Computed values

- 4H-SiC (P63mc), P on C's site next to interstitial H, 4H polytype, charge 0, Cs symmetry: RPBE at r2SCAN's lattice minimum H-Si bond distance at the defect site 1.556 Å
- diamond cubic Si (Fd-3m), Sn on Si's site next to interstitial H, charge +1, Cs symmetry: RPBE at r2SCAN's lattice H–Si bond length at the defect (64-site supercell, single k-point) 1.535 Å